Relaxed structures from a DFT study of the etch step (*O)2Si(OH)2 + HF(g) + NH3(g) → (*O)SiF(OH)2 + *OH + NH3(g) (HF breaking the Si-O back bond, with NH3 as the proton's relay) on amorphous SiO2 with 4.1 OH per nm²

They can include metastable forms and reference structures, such as a clean host or a free molecule. Learned potentials proposed many of the starting structures, and made any amorphous part.

A slab (FH16NO60Si29), relaxed in r2SCAN+rVV10 with the first 34 atoms held:
107
Lattice="12.0481 0 0 -0.1842 12.0409 0 0 0 27.5" pbc="T T F"
H 6.495 8.504 6
H 1.397 2.37 6.221
H 5.891 4.253 6.189
H 11.44 11.547 6.235
O 0.269 11.591 6.618
O 0.771 2.226 6.933
O 8.161 3.645 7.092
H 10.633 4.226 7.212
Si 6.606 3.958 7.436
Si 6.571 8.685 7.449
Si 0.771 0.764 7.654
O 7.192 10.182 7.743
H 2.94 4.14 7.884
Si 9.444 3.98 8.027
O 5.941 2.668 8.148
O 7.549 7.546 8.092
O 5.076 8.57 8.086
O 2.237 0.405 8.21
O 6.488 5.182 8.481
O 9.145 0.083 8.704
O 11.695 0.874 8.784
O 9.067 5.368 8.81
O 3.884 10.753 8.875
O 9.703 2.679 8.951
Si 7.654 6.183 8.968
Si 7.948 10.878 9
Si 3.326 0.06 9.347
Si 10.2 1.178 9.301
Si 4.285 9.267 9.312
O 8.806 9.659 9.647
O 2.968 8.441 9.835
O 6.863 11.426 10.101
O 5.329 9.28 10.562
O 2.308 11.819 10.685
Si 3.017 4.297 9.33
O 3.053 5.893 9.46
O 4.471 1.162 9.655
Si 5.363 2.507 9.66
O 4.377 3.734 10.007
O 1.795 3.619 10.151
O 7.296 6.435 10.525
Si 2.848 7.022 10.566
O 6.529 2.618 10.791
O 10.342 1.099 10.903
O 1.4 6.769 11.244
Si 9.199 9.467 11.216
O 10.674 10.017 11.495
O 11.723 3.277 11.552
O 4.131 7.029 11.592
Si 1.284 3.319 11.663
O 9.009 7.945 11.702
Si 7.101 11.461 11.717
O 9.034 3.166 11.782
Si 10.45 2.355 11.932
Si 4.969 8.417 11.919
Si 7.609 2.413 11.987
Si 7.669 7.071 11.962
Si 1.999 0.292 12.136
O 7.947 0.843 12.063
O 8.161 10.327 12.091
O 1.974 1.938 12.206
O 0.313 11.83 12.345
O 6.399 7.961 12.509
O 1.699 4.588 12.64
Si 1.14 6.144 12.727
O 5.861 11.277 12.738
O 3.962 9.26 12.846
Si 11.402 10.623 12.807
H 4.65 5.503 12.931
H 5.218 3.947 13.043
O 7.944 5.959 13.087
O 11.685 6.173 13.305
O 0.239 9.377 13.337
O 2.75 11.63 13.259
O 10.722 1.836 13.419
O 7.024 2.783 13.455
H 3.661 4.32 13.498
N 4.626 4.646 13.486
O 1.943 7.198 13.679
O 10.34 11.279 13.853
Si 3.356 10.285 13.954
Si 1.145 8.484 14.346
Si 5.952 11.273 14.4
Si 10.262 0.717 14.503
H 5.033 4.784 14.542
Si 8.354 6.15 14.672
O 9.686 7.081 14.727
Si 7.313 1.908 14.84
O 6.194 0.758 14.89
O 8.743 1.151 14.872
Si 11.215 6.58 14.85
O 2.277 9.498 14.873
O 4.552 10.688 14.935
H 7.183 9.488 15.042
O 7.212 10.448 14.957
O 8.833 4.725 15.271
O 0.117 7.798 15.382
O 7.18 6.919 15.465
H 8.209 4.094 15.699
F 5.589 4.84 15.73
H 6.448 6.317 15.725
O 11.196 0.751 15.816
O 11.417 5.328 15.842
H 10.61 4.788 15.883
H 6.425 3.599 16.043
O 7.162 2.913 16.089
H 11.062 1.435 16.473

A slab (FH16NO60Si29), relaxed in r2SCAN+rVV10 with the first 34 atoms held:
107
Lattice="12.0481 0 0 -0.1842 12.0409 0 0 0 27.5" pbc="T T F"
H 6.495 8.504 6
H 1.397 2.37 6.221
H 5.891 4.253 6.189
H 11.44 11.547 6.235
O 0.269 11.591 6.618
O 0.771 2.226 6.933
O 8.161 3.645 7.092
H 10.633 4.226 7.212
Si 6.606 3.958 7.436
Si 6.571 8.685 7.449
Si 0.771 0.764 7.654
O 7.192 10.182 7.743
H 2.94 4.14 7.884
Si 9.444 3.98 8.027
O 5.941 2.668 8.148
O 7.549 7.546 8.092
O 5.076 8.57 8.086
O 2.237 0.405 8.21
O 6.488 5.182 8.481
O 9.145 0.083 8.704
O 11.695 0.874 8.784
O 9.067 5.368 8.81
O 3.884 10.753 8.875
O 9.703 2.679 8.951
Si 7.654 6.183 8.968
Si 7.948 10.878 9
Si 3.326 0.06 9.347
Si 10.2 1.178 9.301
Si 4.285 9.267 9.312
O 8.806 9.659 9.647
O 2.968 8.441 9.835
O 6.863 11.426 10.101
O 5.329 9.28 10.562
O 2.308 11.819 10.685
Si 3.007 4.291 9.332
O 3.007 5.888 9.469
O 4.47 1.164 9.656
Si 5.363 2.513 9.665
O 4.377 3.744 9.995
O 1.795 3.596 10.157
O 7.305 6.446 10.522
Si 2.841 7.024 10.572
O 6.533 2.622 10.792
O 10.342 1.097 10.902
Si 9.189 9.471 11.218
O 1.398 6.81 11.278
O 10.67 10.006 11.489
O 11.724 3.271 11.568
O 4.127 7.025 11.584
Si 1.29 3.312 11.675
O 8.997 7.959 11.729
Si 7.092 11.485 11.709
O 9.034 3.169 11.788
Si 10.445 2.352 11.934
Si 4.97 8.402 11.911
Si 7.598 2.43 12.004
Si 7.672 7.056 11.969
Si 2.002 0.287 12.138
O 7.949 0.856 12.052
O 8.156 10.345 12.104
O 1.966 1.926 12.218
O 0.313 11.821 12.343
O 6.39 7.927 12.523
O 1.691 4.593 12.636
Si 1.131 6.132 12.734
O 5.843 11.306 12.716
Si 11.419 10.602 12.792
O 3.977 9.235 12.868
O 7.969 5.927 13.065
O 11.672 6.194 13.305
O 0.271 9.358 13.305
O 2.742 11.603 13.258
O 10.72 1.808 13.415
O 7.053 2.771 13.488
H 4.58 5.267 13.481
O 1.94 7.157 13.736
O 10.349 11.23 13.854
Si 3.364 10.274 13.962
H 5.334 6.488 14.302
N 4.592 5.785 14.355
Si 1.14 8.478 14.354
H 7.941 10.246 14.354
Si 5.944 11.283 14.377
Si 10.272 0.683 14.49
H 3.689 6.249 14.462
Si 8.412 5.945 14.648
O 8.732 1.032 14.83
Si 7.335 1.866 14.846
O 9.66 6.985 14.781
O 6.172 0.758 14.908
Si 11.218 6.569 14.863
O 2.286 9.476 14.881
O 7.145 10.344 14.884
O 4.556 10.693 14.939
O 9.016 4.503 15.085
H 4.887 5.143 15.211
O 0.078 7.829 15.379
O 7.161 6.436 15.53
H 8.42 3.909 15.608
O 11.199 0.721 15.808
H 10.802 4.683 15.817
O 11.523 5.33 15.847
H 6.634 5.753 16.015
O 7.324 2.832 16.129
H 6.532 3.463 16.248
F 5.566 4.556 16.265
H 11.036 1.374 16.489
